MACE-MPA-0 (machine-learned potential) predicts that Cd5HgS3Te3 (Cm) has a bulk modulus of 39 GPa.

DFT-PBEsol predicts that ZrRhAl5 (P4/mmm, tetragonal) has a calculated band gap of 0.0 eV.

r2SCAN+rVV10 gives Ca5Pb4Al (P4/mmm, tetragonal) (pressurized to 0.5 GPa) a volume of 28 Å³/atom.

DFT-HSE06 predicts that Nb3Cr2Mo4 (P-3m1, trigonal) (remark: doubtful) has a density of states within about 0.2 eV of the Fermi level of 0.554 states/eV per atom.

DFT-r2SCAN predicts that NaLiGeTeO6 (R3, rhombohedral) ((0001) biaxial strain, ε = -2%) has a volume of 11 Å³/atom.

r2SCAN+rVV10 predicts that HfSn3S5Te3 (P3m1, trigonal) has a density of states within about 0.4 eV of the Fermi level of 0.211 states/eV per atom.

PET-OMat-S (machine-learned potential) gives LuAu2 (P6/mmm, hexagonal) (+2.4% axial strain in the [0001] direction) an energy relative to the unstrained cell of 3.239 meV/atom and a uniaxial stress, positive in tension of 2.009 GPa.

DFT-r2SCAN predicts that CsRb3Rh2Sb4 (Amm2) (remark: doubtful) has a density of states within about 0.2 eV of the Fermi level of 0.423 states/eV per atom.

DFT-r2SCAN gives V2Co3Pt (C2, monoclinic) (remark: doubtful) a net moment of 0.5 μB/atom.

DFT-r2SCAN gives SrAu2ZnSn (C2, monoclinic) a density of states within about 0.4 eV of the Fermi level of 0.415 states/eV per atom and an energy relative to the I-4m2 order of 7.087 meV/atom.

MACE-MPA-0 (machine-learned potential) gives Fe3Co2Pd (P-3m1, trigonal) an energy of formation of 0.0 eV/atom.

r2SCAN+D4 gives C30H36Br2N2O4 (P-1, triclinic) (pressurized to 1.5 GPa) (remark: doubtful) a hole mass (harmonic mean over directions) of 2.189 m_e.

TPSSh predicts that Te (P3121, trigonal) (uniaxial strain ∥ [0001]: +2.4%, transverse dimensions constant) has an energy relative to the unstrained cell of 4.091 meV/atom and a uniaxial stress, positive in tension of 1.603 GPa.

DFT-PBEsol predicts that Hg3Mg3SSe5 (P3m1) (remark: without LO-TO splitting) has a top optical phonon of 303 cm-1.

DFT-PBEsol predicts that a sheet of Sn2SSe (biaxially strained in plane by +0.75%) has a mean distance to the nearest neighbour of 2.624 Å, a height between the outermost atoms of 2.741 Å, a shortest distance from S to its first shell of neighbours of 2.560 Å and a longest distance from S to its first shell of neighbours of 2.764 Å.

r2SCAN+D3(BJ) gives Kr (Fm-3m, cubic) (pressurized to 4 GPa) (remark: doubtful) a hole mass (harmonic mean over directions) of 1.143 m_e.

HSEsol predicts that BaPdZn3 (Pm-3m, cubic) (pressurized to 6 GPa) has a calculated band gap of 0.0 eV.

DFT-r2SCAN predicts that MgIn2Se4 (P-42m, tetragonal) has a volume of 29 Å³/atom.

DFT-HSE06 gives RbAlP (C2/m, monoclinic) (+1.6% axial strain in the [010] direction) a lattice constant a of 10.67 Å, a lattice constant b of 4.019 Å, a lattice constant c of 8.449 Å, a density of 3.027 g/cm³, a mean distance to the nearest neighbour of 2.702 Å and a shortest distance from Rb to its first shell of neighbours of 3.194 Å.

rMS-RPBEl predicts that CeGa (Cmcm) (-1% biaxial strain in the (001) plane) has a density of states within about 0.2 eV of the Fermi level of 1.936 states/eV per atom, a mean Fermi velocity of 0.998 10⁵ m/s, a spin polarisation near the Fermi level of 75.05 % and a largest spin moment on one atom of 0.792 μB.

WC predicts that TlIH6 (R-3m) has a volume of 11 Å³/atom.

DFT-r2SCAN gives Be3Zn3Se4Te2 (P3m1, trigonal) a calculated band gap of 1.6 eV.

PET-OMat-S (machine-learned potential) predicts that BaSr2Li4 (Immm) has an energy of formation of 0.0 eV/atom.

DFT-PBEsol gives MnFe3Te4 (P-42m, tetragonal) an energy of formation of 0.1 eV/atom.